formula	symmetry	system	theory	result
rhombohedral Al<sub>4</sub>LiNa<sub>11</sub>F<sub>24</sub>	R-3	-	a symmetry test for piezoelectricity	(e<sub>31</sub>,f²/ε)_max 0.0 GPa; hydrostatic piezoelectric charge coefficient 0.0 pC/N; maximum shear piezoelectric coefficient 0.0 pC/N; max. thickness-shear k² 0.0 %
CaCuO2	P4/mmm	start: r²SCAN	DFT (r²SCAN)	E<sub>g</sub> (r2SCAN starting point of G0W0) 0.41 eV
orthorhombic Mg<sub>6</sub>Ge<sub>2</sub>C<sub>3</sub>	Immm	-	HSE06 hybrid DFT	magnetic moment 0.0 Bohr magnetons per atom
hexagonal Al<sub>8</sub>Zn<sub>9</sub>Na<sub>2</sub>	P6<sub>3</sub>/mmc	-	r²SCAN, from the optical spectrum	intraband plasma frequency 3.96 eV
tetragonal ReNb<sub>2</sub>O<sub>3</sub>	P4/mmm	-	r2SCAN meta-GGA	site magnetic moment (max.) 0.48 Bohr magnetons; saturation magnetic polarisation J<sub>s</sub> 0.00 T; absolute DOS spin polarization at E<sub>F</sub> 0.00 %; min(E<sub>non</sub>-FM) − E<sub>FM</sub> -47 meV per magnetic atom
monoclinic Nb<sub>2</sub>InO<sub>6</sub>	C2/m	-	r2SCAN meta-GGA	magnetic moment 0.0 Bohr magnetons per atom
(01-11) trigonal Ra<sub>2</sub>SiO<sub>4</sub> surface	P-3m1	-	r2SCAN meta-GGA	ionization potential 3.6 eV
rhombohedral V<sub>2</sub>TaLuO<sub>6</sub>	R3	temperature: 300	Boltzmann equation in r²SCAN+U	average phonon linewidth-to-frequency ratio at 300 K from the Boltzmann transport equation with r2SCAN+U 1.40 %; wave-like tunneling fraction of the lattice thermal conductivity at 300 K from the Boltzmann transport equation with r2SCAN+U 2.00 %
tetragonal Al<sub>4</sub>RhSrSi<sub>2</sub>	P4/mmm	-	r²SCAN, with independent particles	thin-film extinction coefficient (k) at λ = 365 nm 2.72; refractive index n of the film at 365 nm 2.12
orthorhombic PtCo<sub>2</sub>	Pnma	-	r2SCAN meta-GGA	site magnetic moment (max.) 2.14 Bohr magnetons; saturation magnetic polarisation J<sub>s</sub> 1.32 T; absolute DOS spin polarization at E<sub>F</sub> 71 %; min(E<sub>non</sub>-FM) − E<sub>FM</sub> 123 meV per magnetic atom
trigonal HfTe	P-3m1	-	r²SCAN+D4	formation energy from the elements -0.6 eV per atom
(111) orthorhombic Ru<sub>2</sub>BaSi<sub>2</sub> surface	Fddd	-	r2SCAN meta-GGA	work function φ 2.8 eV